Calculations on La₃Zn₂Al (P4/mmm) with r²SCAN yield a cell volume per atom of 26.9 Å^3/atom. With GGA-PBEsol, we obtain for VSn₂PtS₇Te (Cm) a magnetic moment per atom of 0.11 μ_B/atom. With HISS, we obtain for a 2D slab of MgSnGe₂O₆ (R3) (1 layer) a theoretical E_g of 5.14 eV. Calculations on TiPd₂Zn₃ (P4mm) with GGA-PBEsol yield a lattice constant a of 3.171 angstrom and a length of lattice vector c of 8.502 angstrom. With r²SCAN+SOC, we obtain for a (100) slab of SrRuGe₃ (I4mm) (6.6 Å film) an electron work function of 3.89 eV. With HSE, we obtain for SrSbO₃ (C2/m) a formation energy of -2.06 eV per atom. With r²SCAN+D4, we obtain for a 2D slab of InSiTe₃ (P3̄1m) (1 layer) a conduction band minimum below the vacuum level of 4.33 eV. With TASK, we obtain for a (112̄0) slab of CdGaSbTe (R3m) (8.8 Å film) an ionization energy of 5.13 eV. Calculations on a (100) slab of MgY₂Cu₂ (P4/mbm) (7.6 Å film) with r²SCAN (remark: doubtful) yield a mean density of states in a window of roughly ±0.2 eV centred on E_F of 0.747 states/eV per atom. Calculations on the Sb_Cd defect in CdZn₄SeTe₄ (Cm) (1 in 5) with B3LYP (remark: doubtful) yield a theoretical max. energy gap near E_F of 1.343 eV. With GGA-PBEsol, we obtain for a (100) slab of RbAuS₂ (P4/mbm) (15.3 Å film) an ionization energy of 5.32 eV. With r²SCAN, we obtain for a (100) slab of Zr₂RuGe₂ (P4/mbm) (12.9 Å film) an electron work function of 3.98 eV. With HSE, we obtain for a (112̄0) slab of CoCu₂ (P6̄m2) (6.2 Å film) a magnetic moment per atom of 0.65 μ_B/atom. With r²SCAN+SOC, we obtain for the neutral Va_Si defect in BaGa₃Si (I4mm) (45-atom cell, from the pure elements) (remark: doubtful: it includes the strain energy of another functional's geometry) a defect formation energy of 1.24 eV. Calculations on the neutral Sc_Fe defect in Sc₂Fe₃Ir (R3̄m) (24-atom cell) with GGA-PBEsol yield a mean density of states in a window of roughly ±0.4 eV centred on E_F of 0.904 states/eV per atom, a spin polarization ratio near the Fermi energy of -9.08 %, a M_tot per cell of 15.75 Bohr magnetons and a largest on-site spin moment of 1.827 Bohr magnetons. With PBEsol+DMFT, we obtain for CrNi₅ (P4/mmm) a max. long-lived d moment (PM state) of 0.461 Bohr magnetons, an instantaneous d-shell moment (maximum over sites) of 2.087 Bohr magnetons and a quasiparticle mass renormalization of 1.928. With r²SCAN, we obtain for the Br_S defect (3-fold site) in Ta₄AlS₈ (F4̄3m) (3.12% Br) a lattice constant a of 9.994 angstrom, a mean distance between the dopant and its 3 nearest neighbours of 2.571 angstrom and a relative change in volume per atom of 0.534 %. In experiments on Al2O3 (phase not stated), the electron affinity is 1.92 eV. With rVV10, we obtain for the (010) surface of Al2O3 (P21/c) (12.0 Å film) a conduction band minimum below the vacuum level of 4.15 eV. With r²SCAN, we obtain for a (001) slab of CoGaGe (P4/nmm) (10.9 Å film) a ⟨d_NN⟩ of 2.454 angstrom, a separation of the film's two opposite outermost atomic planes of 8.789 angstrom and a minimum distance between any two atoms of 2.405 angstrom. Calculations on the As_Ge defect (4-fold site) in Sr₂Ir₄InGe₃ (C222) (1 in 9) with r²SCAN-L (remark: doubtful: it includes the strain energy of another functional's geometry) yield a substitutional energy of 0.15 eV. Calculations on a neutral Zn interstitial in Cu2ZnSnS4 (P-42c) (32-atom cell) with HSE yield a theoretical max. energy gap near E_F of 0.671 eV and a theoretical HOMO-LUMO energy gap ΔE_HL of 0.671 eV. With GGA-PBEsol, we obtain for ZnSiSb2 (I-42d) a cell volume per atom of 27.0 Å^3/atom. With LDA, we obtain for a (100) slab of Ca₆Zn₅Sn (Immm) (7.7 Å film) an electron work function of 2.58 eV. With SOGGA, we obtain for Br substituting for S in TaNb4Se2S2 (C2/m) (1 in 6) a mean density of states in a window of roughly ±0.4 eV centred on E_F of 0.519 states/eV per atom. Calculations on the Bi_Hg defect in Cu₂HgSiSTe₃ (Cm) (1 in 4) with GGA-PBEsol (remark: doubtful) yield a substitutional energy of 0.81 eV. With HSE, we obtain for ScMoB2 (Amm2) a mean density of states in a window of roughly ±0.4 eV centred on E_F of 0.285 states/eV per atom. Calculations on the C_N defect in In₃NAsSb (Imm2) (1 in 5) with GGA-PBEsol (remark: doubtful: it relaxed to a cell whose proportions differ from the given one's by over 8%) yield a mean density of states in a window of roughly ±0.4 eV centred on E_F of 0.238 states/eV per atom. Calculations on Y3Rh2Au3 (P-62m) with GGA-PBEsol yield a cell volume per atom of 20.1 Å^3/atom. With r²SCAN+rVV10, we obtain for NbTi₂Te₂Se₄ (C2/m) a cell volume per atom of 24.5 Å^3/atom. Calculations on the (11-20) surface of NaBeP (P-6m2) (20.1 Å film) with r²SCAN yield a surface energy γ of 1.00 J/m². Calculations on the C_P defect (site 1 of 6) in ordered In₀.₅Al₀.₅P (Pm) (1 in 12) with r²SCAN+D3(BJ)+SOC yield a substitutional energy of 3.21 eV. Calculations on a (010) slab of Mn₂Rh₃Si (Cmmm) (12.6 Å film) with HSE yield a theoretical E_g of 0.00 eV.